DFT results

We ran r²SCANh on Ge₅Si (No. 164) and found that its calculated smallest direct gap is 0.707 eV. When CsSrCl3 (Cm) (-0.75% uniaxial strain along [100]) is calculated with PBE0@PBE, the calculated smallest direct gap is 7.351 eV. When MgCd₃Zn₂O₆ (No. 156) is calculated with DFT-PBE, the lattice constant a is 3.444 Å, the lattice constant c is 16.94 Å, the density is 5.613 g/cm³ and the mean distance to the nearest neighbour is 2.057 Å. We ran DFT-PBEsol on Cu₂InGaO₄ (No. 12) (+1% uniaxial strain along [001]) (remark: doubtful) and found that its hole mass (harmonic mean over directions) is 2.444 m_e. We ran DFT-PBEsol on Zr₅TiN₆ (No. 47) (-2% biaxial strain in the (001) plane) and found that its volume is 11 Å³/atom. We ran MACE-MPA-0 (machine-learned potential) on AuInSe2 (P3m1) and found that its lowest optical phonon at the zone centre (negative if imaginary) is 23.74 cm⁻¹. When AgMg₄As₃ (No. 187) is calculated with DFT-PBEsol, the volume is 22 Å³/atom. Measurements on ZnSe (zincblende, F-43m) find a bulk modulus of 62.4 GPa. When wurtzite ZnSe is calculated with MACE-MPA-0+D3(BJ) (machine-learned potential), the bulk modulus is 67 GPa. When zinc-blende HgSe (No. 216) (-2.4% biaxial strain in the (111) plane) is calculated with DFT (r2SCAN), the lowest optical phonon at the zone centre (negative if imaginary) is 120.9 cm⁻¹. When Li2ClBr (R-3m) is calculated with DFT (LDA), the bulk modulus is 37 GPa. When ordered AlP₀.₅Sb₀.₅ (No. 160) (+1% biaxial strain in the (0001) plane) is calculated with DFT-PBE, the lowest optical phonon at the zone centre (negative if imaginary) is 75.84 cm⁻¹. When RbYTiO₄ (No. 107) (on the lattice of RbLaTiO4) is calculated with DFT-PBEsol, the mean distance to the nearest neighbour is 2.165 Å and the mean distance from the Y site to its 8 nearest neighbours is 2.508 Å. We ran MACE-MPA-0 (machine-learned potential) on CaSrZr₂O₆ (No. 123) and found that its energy of formation is -3.3 eV/atom. We ran DFT-PBEsol on Li₂InAs (No. 194) (at 2 GPa) and found that its density of states within about 0.2 eV of the Fermi level is 0.393 states/eV per atom. When ordered CdS₀.₆₂₅Se₀.₃₇₅ (No. 156) is calculated with WC, the calculated band gap is 0.7 eV. We ran PBE+D3(BJ) on In₃As₂Sb (No. 44) (remark: doubtful) and found that its elastic Debye temperature is 216.5 K. When cubic LaAlO₃ is calculated with DFT (r2SCAN) (remark: without LO-TO splitting), the top optical phonon is 665 cm-1. We ran DFT-PBE on ScPS4 (I-4) and found that its elastic constant C44 is 6.53 GPa. In experiments on GaP0.5As0.5 (alloy, F-43m), the smallest direct gap is 2.04 eV (polycrystal, 1e+17 carriers per cm³, 300 K, electroreflectance). We ran DFT-PBE on CuPt-ordered Ga2PAs (R3m) and found that its calculated smallest direct gap is 0.711 eV. In experiments on Fe2Si (phase not stated), the formation enthalpy is -77.9 kJ/mol, or -0.269 eV/atom. When Fe₂Si (No. 194) is calculated with DFT (r2SCAN) (remark: doubtful: it includes the strain energy of another functional's geometry), the energy of formation is -0.1 eV/atom. We ran DFT-PBE on an ultrathin sheet of SnBrI and found that its mean in-plane Young's modulus of the sheet is 14.99 N/m. We ran DFT-PBE on In₈SeSTe₆ (No. 35) (+1% uniaxial strain along [001]) and found that its lattice constant a is 7.123 Å, its lattice constant b is 12.05 Å, its lattice constant c is 12.22 Å, its density is 5.684 g/cm³, its mean distance to the nearest neighbour is 2.933 Å and its shortest distance from Te to its first shell of neighbours is 2.852 Å. We ran DFT-PBE on TiSi2O6 (C2) (-3.6% uniaxial strain along [010]) and found that its hole mass (harmonic mean over directions) is 2.696 m_e, its energy relative to the unstrained cell is 3.825 meV/atom and its uniaxial stress, positive in tension is -1.899 GPa. When CdPbAs₂ (No. 39) is calculated with PET-OMAD-S (machine-learned potential) (remark: without LO-TO splitting), the top optical phonon is 207 cm-1.